Calculated properties

Within DFT-r2SCAN, Al4 C4 Fe1 Mn1 Mo6 (Cm) is found to have a density of states within about 0.4 eV of the Fermi level of 0.454 states/eV per atom, a spin polarisation near the Fermi level of -17.57 %, a largest spin moment on one atom of 2.244 μB and an energy of mixing from Mo3MnAl2C2 and Mo3FeAl2C2 in the P3m1 structure of -4.436 meV/atom.

Substitutional Fe on the Ta site (Fe(Ta)) in double perovskite strontium aluminum tantalate (1/4 substitution) was studied in AK13, where its net spin moment of the cell equals 3 μB and its largest spin moment on one atom equals 2.501 μB.

As2 La1 Mg2 (P-3m1) was studied in DFT-PBEsol, where its elastic constant C33 equals 105.3 GPa, its elastic constant C44 equals 51.17 GPa, its Poisson's ratio (Hill average) equals 0.254, its longitudinal speed of sound in a polycrystal equals 4.970 km/s, its transverse speed of sound in a polycrystal equals 2.856 km/s and its elastic Debye temperature equals 329.4 K.

Within mBJ, Sc2TaNbO8 (P2) is found to have a calculated band gap of 4.3 eV.